## Ni5Cu3 (R-3m)
DFT (r2SCAN) results
nearest neighbours (Cu–Cu): 2.48 Å
nearest neighbours (Ni–Cu): 2.48 Å
nearest neighbours (Ni–Ni): 2.48 Å

## Pd4AuBi (C2/m)
DFT (r2SCAN) results
nearest neighbours (Pd–Au): 2.81 Å
nearest neighbours (Pd–Bi): 2.84 Å

## Rb3MgCl5 (I4/mcm)
r2SCAN+rVV10 results
nearest neighbours (Mg–Cl): 2.31 Å
nearest neighbours (Rb–Cl): 3.21 Å

## C2H7O2N3 (P-1)
r2SCAN+rVV10 results
nearest neighbours (H–N): 1.03 Å
nearest neighbours (C–H): 1.09 Å
nearest neighbours (O–N): 1.26 Å
nearest neighbours (N–N): 1.29 Å

## ScHfCo (C2/m)
DFT (r2SCAN) results
nearest neighbours (Hf–Co): 2.54 Å
nearest neighbours (Sc–Co): 2.63 Å

## Au4ZnIn (Imma)
DFT (r2SCAN) results
nearest neighbours (Au–Zn): 2.65 Å
nearest neighbours (Au–In): 2.89 Å

## Ba3SrY8Cu4O20 (Pm)
DFT (r2SCAN) results
nearest neighbours (Cu–O): 1.96 Å
nearest neighbours (Y–O): 2.27 Å
nearest neighbours (Sr–O): 2.51 Å
nearest neighbours (Ba–O): 2.56 Å

## Ca5Pd (Pmma)
DFT (r2SCAN) results
nearest neighbours (Ca–Pd): 3.02 Å

## TaNSe (R-3m)
r2SCAN+rVV10 results
nearest neighbours (Ta–N): 2.08 Å
nearest neighbours (Ta–Se): 2.67 Å

## KCuTiBr6 (C2)
r2SCAN+rVV10 results
nearest neighbours (Cu–Br): 2.40 Å
nearest neighbours (Ti–Br): 2.45 Å
nearest neighbours (K–Br): 3.18 Å

## KCoTiSe3 (P21/m)
DFT (r2SCAN) results
nearest neighbours (Co–Se): 2.36 Å
nearest neighbours (Ti–Se): 2.53 Å
nearest neighbours (K–Se): 3.24 Å

## Ba7BrClF12 (P-6)
DFT (r2SCAN) results
nearest neighbours (Ba–F): 2.55 Å
nearest neighbours (Ba–Cl): 3.33 Å
nearest neighbours (Ba–Br): 3.41 Å

## Ni2GaGe (P2_1)
DFT (r2SCAN) results
nearest neighbours (Ni–Ge): 2.35 Å
nearest neighbours (Ni–Ga): 2.43 Å

## CsAgH2I4 (I222)
r2SCAN+rVV10 results
nearest neighbours (H–I): 1.92 Å
nearest neighbours (Ag–I): 2.85 Å
nearest neighbours (Cs–I): 3.85 Å

## Mg2Pd5InSi2 (P4/mbm)
DFT (r2SCAN) results
nearest neighbours (Pd–Si): 2.39 Å
nearest neighbours (Mg–Si): 2.76 Å
nearest neighbours (Pd–In): 2.78 Å

## CsGe2VBr8 (P-3)
r2SCAN+U+rVV10 results
nearest neighbours (Ge–Br): 2.43 Å
nearest neighbours (V–Br): 2.55 Å
nearest neighbours (Cs–Br): 3.66 Å

## AgIn4F12 (I4/mmm)
DFT (r2SCAN) results
nearest neighbours (In–F): 2.09 Å
nearest neighbours (Ag–F): 2.61 Å

## NbW2 (P-3m1)
DFT (r2SCAN) results
nearest neighbours (Nb–Nb): 2.77 Å
nearest neighbours (W–W): 2.77 Å

## YMgZn (Pnma)
DFT (r2SCAN) results
nearest neighbours (Y–Zn): 2.93 Å
nearest neighbours (Mg–Zn): 3.01 Å

## Tl2Pd3PtS6 (P-3m1)
DFT (r2SCAN) results
nearest neighbours (Pd–S): 2.36 Å
nearest neighbours (Pt–S): 2.40 Å
nearest neighbours (Tl–Pd): 3.10 Å

## TiCu5Zn4 (P4/mmm)
DFT (r2SCAN) results
nearest neighbours (Cu–Zn): 2.51 Å
nearest neighbours (Ti–Cu): 2.69 Å

## Eu3Pd2Sn2 (Pbcm)
DFT (r2SCAN) results
nearest neighbours (Pd–Sn): 2.72 Å
nearest neighbours (Eu–Pd): 3.04 Å
nearest neighbours (Eu–Sn): 3.25 Å

## Pr2CrO6 (C2/c)
DFT (r2SCAN) results
nearest neighbours (Cr–O): 1.63 Å
nearest neighbours (Pr–O): 2.37 Å

## TaCoNi4 (F-43m)
DFT (r2SCAN) results
nearest neighbours (Ni–Ni): 2.30 Å
nearest neighbours (Co–Ni): 2.71 Å
nearest neighbours (Ta–Ni): 2.72 Å

## Li2PbGeTe4 (Cm)
r2SCAN+rVV10 results
nearest neighbours (Ge–Te): 2.58 Å
nearest neighbours (Li–Te): 2.76 Å
nearest neighbours (Pb–Te): 3.12 Å

## Sc12IrIn3 (P4/mmm)
DFT (r2SCAN) results
nearest neighbours (Sc–Ir): 2.92 Å
nearest neighbours (Sc–Sc): 2.92 Å
nearest neighbours (Sc–In): 3.18 Å

## Na2CmF6 (P-3)
DFT (r2SCAN) results
nearest neighbours (Cm–F): 2.19 Å
nearest neighbours (Na–F): 2.29 Å

## Na2Te2O7 (Imma)
DFT (r2SCAN) results
nearest neighbours (Te–O): 1.83 Å
nearest neighbours (Na–O): 2.26 Å

## delta1-lithium zinc phosphate
DFT (r2SCAN) results
nearest neighbours (P–O): 1.54 Å
nearest neighbours (Li–O): 1.95 Å
nearest neighbours (Zn–O): 1.95 Å

## CaZr(SO4)3 (R3c)
DFT (r2SCAN) results
nearest neighbours (S–O): 1.44 Å
nearest neighbours (Zr–O): 2.07 Å
nearest neighbours (Ca–O): 2.29 Å

## NiAuZn6 (P4/mmm)
DFT (r2SCAN) results
nearest neighbours (Ni–Zn): 2.60 Å
nearest neighbours (Zn–Zn): 2.60 Å
nearest neighbours (Au–Zn): 2.68 Å

## NiHg4 (Im-3m)
DFT (r2SCAN) results
nearest neighbours (Ni–Hg): 2.63 Å